GGA-PBEsol gives Er2CF2 (space group P-3m1) a volumetric mass density of 8.934 g cm⁻³, an average nearest-neighbor distance ⟨dNN⟩ of 2.360 Å, a unit-cell edge length a of 3.589 Å, a unit cell dimension c of 6.408 Å and a mean distance between the erbium site and the 7 closest atoms of 2.435 Å.
r²SCAN predicts that In₂Hf₂O₇ (space group #12) has a volumetric mass density of 7.027 g cm⁻³, an average nearest-neighbor distance ⟨dNN⟩ of 1.985 Å, a unit-cell edge length a of 6.760 Å, a b-axis length of 9.054 Å, a unit cell dimension c of 5.475 Å and a lattice parameter β (conventional cell) of 99.83 deg.
GGA-PBEsol predicts that Ni₅B₂ (space group #65) has a volumetric mass density of 8.323 g cm⁻³, an average nearest-neighbor distance ⟨dNN⟩ of 2.045 Å, a unit-cell edge length a of 3.073 Å, a b-axis length of 15.15 Å, a unit cell dimension c of 2.701 Å and a mean radius of the first coordination shell around the nickel site of 2.207 Å.
r²SCAN gives BePb₃S₄ (space group #215) a volumetric mass density of 5.462 g cm⁻³, an average nearest-neighbor distance ⟨dNN⟩ of 2.427 Å, a unit-cell edge length a of 6.133 Å and a mean distance between the lead site and the 4 closest atoms of 2.855 Å.
r²SCAN predicts that CaPd₆Bi (space group #38) has a volumetric mass density of 10.78 g cm⁻³, an average nearest-neighbor distance ⟨dNN⟩ of 2.841 Å, a unit-cell edge length a of 8.225 Å, a b-axis length of 5.755 Å and a unit cell dimension c of 17.33 Å.
GGA-PBEsol gives Li₂GeTe₃ (space group #9) a volumetric mass density of 4.682 g cm⁻³, an average nearest-neighbor distance ⟨dNN⟩ of 2.640 Å, a unit-cell edge length a of 6.818 Å, a b-axis length of 13.54 Å, a unit cell dimension c of 7.213 Å and a lattice parameter β (conventional cell) of 91.19 deg.
r²SCAN predicts that CsLuCl₂Br₂ (space group #160) has a volumetric mass density of 4.427 g cm⁻³, an average nearest-neighbor distance ⟨dNN⟩ of 2.870 Å, a unit-cell edge length a of 5.079 Å, a unit cell dimension c of 27.13 Å and a mean distance between the lutetium site and the 8 closest atoms of 2.892 Å.
GGA-PBEsol predicts that SrAu4Bi4 (space group I4/m) has a volumetric mass density of 11.93 g cm⁻³, an average nearest-neighbor distance ⟨dNN⟩ of 2.862 Å, a unit-cell edge length a of 9.739 Å, a unit cell dimension c of 5.024 Å and a mean distance between the strontium site and the 8 closest atoms of 3.230 Å.